HSE03 gives AuPd5C2 (C2, monoclinic) a density of states within about 0.2 eV of the Fermi level of 0.260 states/eV per atom.

PET-MAD-S 1.6 (machine-learned potential) predicts that Cu3CS4 (I-42m, tetragonal) (ε_[001] = +1%, uniaxial) has an energy relative to the unstrained cell of 0.381 meV/atom and a uniaxial stress, positive in tension of 0.800 GPa.

MACE-MPA-0 (machine-learned potential) predicts that CdFe5 (Cmmm, orthorhombic) has a shear modulus (Hill average) of 55.01 GPa, a Young's modulus (Hill average) of 146.7 GPa, a Poisson's ratio (Hill average) of 0.334, a longitudinal speed of sound in a polycrystal of 5.194 km/s, a transverse speed of sound in a polycrystal of 2.594 km/s and an elastic Debye temperature of 366.1 K.

PBEsol+D3 gives BiNS2F6 (Cmmm, orthorhombic) (under +2.25% shear between [100] and [010]) (remark: doubtful) a hole mass (harmonic mean over directions) of 2.980 m_e.

DFT-LDA gives C6H12Se2 (P-1, triclinic) (remark: doubtful) a hole mass (harmonic mean over directions) of 4.106 m_e.

DFT-LDA gives Pd3Np (P63/mmc, hexagonal) a density of states within about 0.4 eV of the Fermi level of 2.026 states/eV per atom, a spin polarisation near the Fermi level of 93.66 % and a largest spin moment on one atom of 3.074 μB. Experiment gives Pd3Np (Pm-3m) an ordered moment of 2 μB (for Np, 4.2 K).

Stillinger-Weber (force field) predicts that Zn3HgSe4 (Fmm2) (Amm2 order) has a bulk modulus of 64 GPa.

DFT-LDA gives C6H8O4 (P1, triclinic) (ε_biax = +2.4% in the (010) plane) a calculated band gap of 3.17 eV.